According to r2SCAN+D3(BJ), HgSbP [Cm] (+1.6% uniaxial strain along [010], other dimensions held) has a lowest optical phonon frequency at Γ (imaginary shown as negative) of 24.95 cm-1.